First-principles data

r²SCAN+rVV10 gives germanium-antimony-selenium glass (10 at.% Ge, 60 at.% Sb and 30 at.% Se) (remark: a learned potential made the glass) a mass density of 5.661 g/cc, an elastic modulus (E) of 28.1 GPa, a mean coordination of 2.94, an average distance between bonded atoms of 2.748 Å and an energy of formation from the elements of -0.00299 eV per atom.

r²SCAN with HSE06's shift predicts that Si0.79Al0.21Ox glass (remark: a learned potential made the glass) has a calculated optical gap E_opt from Tauc extrapolation of 6.87 eV and a RI at 633 nm of 1.492.

r²SCAN+rVV10 gives amorphous Sb11Te89 (remark: a learned potential made the glass) a mass density of 5.867 g/cc, an elastic modulus (E) of 20.3 GPa, a mean coordination of 2.37, an average distance between bonded atoms of 2.875 Å and an energy of formation from the elements of 0.0941 eV per atom.

r²SCAN with HSE06's shift gives Ga0.46Zn0.34Sn0.2Ox glass (remark: a learned potential made the glass) a RI at 633 nm of 1.953.

r²SCAN gives Al0.65Ti0.19Sr0.16Ox glass (remark: a learned potential made the glass) a static k value of 11.2.

r²SCAN with HSE06's shift predicts that silicon-boron-carbon-nitrogen glass (47 at.% Si, 16 at.% B, 11 at.% C and 26 at.% N, 2.808 g/cc) (remark: a learned potential made the glass; this method failed a lab check: refractive index) has a RI at 633 nm of 3.208.

r²SCAN+rVV10 gives hafnium lutetium silicon oxynitride glass (Hf0.5Lu0.39Si0.11O1.475N0.22) (remark: a learned potential made the glass) a mass density of 8.922 g/cc, an elastic modulus (E) of 141 GPa, an average cation coordination number of 5.94, an average distance between bonded atoms of 2.134 Å and an energy of formation from the elements of -3.39 eV per atom.

r²SCAN+rVV10 predicts that Al0.69Zr0.21Ti0.1Ox glass (remark: a learned potential made the glass) has a mass density of 3.873 g/cc, an elastic modulus (E) of 152 GPa, an average cation coordination number of 5.15, an average distance between bonded atoms of 1.913 Å and an energy of formation from the elements of -3.33 eV per atom.

r²SCAN with HSE06's shift predicts that amorphous Si70Sr24Al6 oxynitride with 68% N (remark: a learned potential made the glass) has a calculated optical gap E_opt from Tauc extrapolation of 4.47 eV and a RI at 633 nm of 1.875.

r²SCAN+rVV10 predicts that amorphous Ta54Al32Si9Hf5 oxide (remark: a learned potential made the glass) has a mass density of 6.090 g/cc, an elastic modulus (E) of 99.4 GPa, an average cation coordination number of 5.15, an average distance between bonded atoms of 1.908 Å and an energy of formation from the elements of -3.09 eV per atom.

r²SCAN with HSE06's shift predicts that silicon aluminum yttrium oxynitride glass (Si0.66Al0.17Y0.17O1.073N0.505) (remark: a learned potential made the glass) has a calculated optical gap E_opt from Tauc extrapolation of 5.13 eV and a RI at 633 nm of 1.781.

r²SCAN+rVV10 predicts that Zr0.81Ti0.11La0.08Ox glass (remark: a learned potential made the glass) has a mass density of 5.453 g/cc, an elastic modulus (E) of 131 GPa, an average cation coordination number of 6.60, an average distance between bonded atoms of 2.157 Å and an energy of formation from the elements of -3.64 eV per atom.

r²SCAN gives amorphous Ta77Si23 (remark: a learned potential made the glass) a mass density of 14.01 g/cc, a mean coordination of 12.3, an average distance between bonded atoms of 2.917 Å and an energy of formation from the elements of -0.164 eV per atom.

r²SCAN gives Si0.73H0.18O0.09 glass (1.981 g/cc) (remark: a learned potential made the glass) a static k value of 12.5.

r²SCAN+rVV10 gives Se0.79Ag0.15As0.06 glass (remark: a learned potential made the glass) a mass density of 5.148 g/cc, an elastic modulus (E) of 20.8 GPa, a mean coordination of 2.86, an average distance between bonded atoms of 2.529 Å and an energy of formation from the elements of 0.0568 eV per atom.

r²SCAN predicts that Sn0.71Ga0.15W0.14Ox glass (remark: a learned potential made the glass) has a static k value of 13.7.

r²SCAN gives amorphous Ge17As6Se57Te20 (remark: a learned potential made the glass) a static k value of 11.4.

r²SCAN with HSE06's shift gives Si0.58La0.3Ca0.12Ox glass (remark: a learned potential made the glass) a RI at 633 nm of 1.728.

r²SCAN with HSE06's shift predicts that Ti0.45Zn0.31Ba0.15Ta0.09Ox glass (remark: a learned potential made the glass) has a calculated optical gap E_opt from Tauc extrapolation of 4.40 eV and a RI at 633 nm of 2.122.

r²SCAN with HSE06's shift gives Ta0.63Ti0.29Sc0.08Ox glass (remark: a learned potential made the glass) a calculated optical gap E_opt from Tauc extrapolation of 4.41 eV and a RI at 633 nm of 2.179.

r²SCAN+rVV10 gives antimony-selenium-sulfur glass (40 at.% Sb, 30 at.% Se and 30 at.% S) (remark: a learned potential made the glass) a mass density of 4.668 g/cc, an elastic modulus (E) of 19.6 GPa, a mean coordination of 2.56, an average distance between bonded atoms of 2.576 Å and an energy of formation from the elements of -0.205 eV per atom.

r²SCAN gives silicon calcium oxynitride glass (Si0.76Ca0.24O0.67N0.726) (remark: a learned potential made the glass) a static k value of 9.91.

r²SCAN predicts that silicon boron calcium oxynitride glass (Si0.7B0.16Ca0.14O0.532N0.832) (remark: a learned potential made the glass) has a static k value of 7.40.

r²SCAN gives La0.33Si0.28Hf0.21Sr0.18Ox glass (remark: a learned potential made the glass) a static k value of 15.1.

r²SCAN with HSE06's shift gives Si0.75Al0.19B0.06Ox glass (remark: a learned potential made the glass) a calculated optical gap E_opt from Tauc extrapolation of 7.05 eV and a RI at 633 nm of 1.482.

r²SCAN with HSE06's shift gives Si0.42Al0.31B0.16Mg0.11Ox glass (remark: a learned potential made the glass) a calculated optical gap E_opt from Tauc extrapolation of 6.58 eV and a RI at 633 nm of 1.559.

r²SCAN+rVV10 gives hafnium aluminum oxynitride glass (Hf0.89Al0.11O0.912N0.688) (remark: a learned potential made the glass) a mass density of 9.399 g/cc, an elastic modulus (E) of 173 GPa, an average cation coordination number of 5.68, an average distance between bonded atoms of 2.106 Å and an energy of formation from the elements of -2.77 eV per atom.

r²SCAN with HSE06's shift gives Te0.76Se0.16Ge0.08 glass (remark: a learned potential made the glass) a RI at 1550 nm of 4.517.

r²SCAN+rVV10 predicts that Zn0.58In0.17Sn0.13Ge0.12Ox glass (remark: a learned potential made the glass) has a mass density of 5.775 g/cc, an elastic modulus (E) of 91.5 GPa, an average cation coordination number of 4.68, an average distance between bonded atoms of 2.012 Å and an energy of formation from the elements of -1.66 eV per atom.

r²SCAN predicts that amorphous La64Al24Hf6Sc6 oxide (remark: a learned potential made the glass) has a static k value of 21.8.

r²SCAN with HSE06's shift gives silicon-carbon-nitrogen glass (61 at.% Si, 20 at.% C and 19 at.% N, 2.745 g/cc) (remark: a learned potential made the glass; this method failed a lab check: refractive index) a RI at 633 nm of 3.146.

r²SCAN predicts that amorphous Mg52Si38Ta10 oxynitride with 40% N (remark: a learned potential made the glass) has a form. energy of -2.13 eV per atom.